Simulation summary

2H-WS2 (P63/mmc) with Tc on 4.17% of the W sites (7.7×10²⁰ cm⁻³), bulk layered crystal, periodic array of neutral dopants, at the undoped r2SCAN+rVV10 lattice, site symmetry mm2, no spin-orbit coupling; TASK on r2SCAN+rVV10 geometries (remark: not checked against measurements; another form is close in energy, and other methods may prefer it); centre energy of the second-lowest minority-spin Tc d band in the conduction band relative to E_v: 2.23 eV; bottom of the second-lowest minority-channel Tc d state in the conduction band, referenced to the valence band top: 2.07 eV; E_top of the second-lowest minority-spin Tc-d resonance in the conduction band, relative to the valence-band maximum: 2.43 eV; electron occupancy of the next-to-lowest minority-spin Tc d level lying in the conduction band: 0.0 %; Tc share of the second-lowest minority-spin Tc d level in the conduction band: 35 %